First-principles data

formula & symmetry & functional & calculated direct band gap [eV] & m$_h$* (harmonic average over directions) [m_0] \\
\hline
cubic LiRbKSb & F$\bar{4}$3m, no. 216 & hybrid DFT (HSE06) & 0.759 & 1.530 \\